GGA-PBEsol predicts that a neutral copper-on-cobalt antisite in CoCu (space group No. 187) (supercell of 36 atoms) has a mean outward shift of the defect site's first shell of neighbours of 0.014 Å and a largest shift of a host atom of 0.028 Å.

GGA-PBEsol gives a (11-20) thin film of SrSi2 (with a thickness of about 10 Å) a work function of 3.55 eV.

SevenNet-0 (machine-learned potential) gives a neutral As-on-P antisite in CuPt-ordered Ga2PAs (space group R3m) (28-atom cell, from the pure elements) a defect formation energy of 0.16 eV.

GGA-PBE predicts that an isolated sheet of In4Te5S has a work function of 5.27 eV.